According to PBEsol, GeSb$_{3}$ (R$\bar{3}$m) (remark: doubtful) has a mixing energy relative to Sb and Ge in the R$\bar{3}$m structure of 25.30 meV per atom.